Computed values

1. tetragonal Ag1 Al1 Cu1 (space group No. 107): EAM (force field) C11 81.59 GPa, C12 103.2 GPa, C13 94.02 GPa, C33 147.4 GPa, C44 37.00 GPa